{"compound": "zinc-blende GaAs", "space_group": "F-43m", "system": "Ga on As's site next to Mg on Ga's site, charge +3", "method": "r²SCAN", "remark": "such values missed their lab check; one k-point can split like atoms by about 0.3 eV", "initial-state As 3d binding-energy shift from the perfect crystal (mean over 3 atoms 3.3 Å from the defect's centre) [eV]": 0.89, "initial-state As 3d binding-energy shift from the perfect crystal (mean over 2 atoms 4.2 Å from the defect's centre) [eV]": 0.72, "initial-state As 3d binding-energy shift from the perfect crystal (mean over 3 atoms 4.8 Å from the defect's centre) [eV]": 0.71}